Calculated properties

r²SCAN+rVV10 run on bare, unpassivated (110) RuAl, Ge atom (in GeH2; bonded to 2 H, and to 2 Ru of the surface) of reacted GeH4 (split into GeH2 (on Ru) and 2 × H (on Ru)), adsorbed at a surface density of 1.00 × 10¹⁴ per cm² (remark: other products may be lower) finished: minimum Ge–H bond length = 1.54 angstrom, d_max(Ge–H) = 1.55 angstrom, germanium–ruthenium bond distance to the surface = 2.48 angstrom, vertical position with respect to the top non-H surface atom prior to adsorption = 2.1 angstrom
r²SCAN+rVV10 run on bare, unpassivated (110) NiAl, Ge atom (in GeH3; bonded to 3 H, and to 2 Ni of the surface) of reacted GeH4 (split into GeH3 (on Ni) and H (on Ni)), adsorbed at a surface density of 1.08 × 10¹⁴ per cm² (remark: other products may be lower) finished: minimum Ge–H bond length = 1.54 angstrom, d_max(Ge–H) = 1.74 angstrom, distance from Ge to the nearest surface Ni atom = 2.37 angstrom, max. Ge-Ni bond length (adsorbate-substrate) = 2.43 angstrom, vertical position with respect to the top non-H surface atom prior to adsorption = 1.9 angstrom